Simulation summary

Q: What does r²SCAN give for silver chromium vanadium sulfide (AgCr<sub>3</sub>V<sub>2</sub>S<sub>8</sub>) (No. 8) (remark: the magnetic order is undecided)?
A: The maximum local magnetic moment is 2.72 Bohr magnetons, the magnetization is 0.32 T, the magnitude of the spin polarization at the Fermi level is 100 % and the lowest energy among non-FM spin configurations, referenced to FM is -23.3 meV per magnetic atom.